Calculated properties

Within HSE06+D3, In₂GeSiSe₂ [R3m] is found to have a computed VBM–CBM gap of 1.23 eV.
(NF₃)(CF₄) [Pc] was studied in r²SCAN+rVV10, where its ΔEf equals -1.38 eV/atom.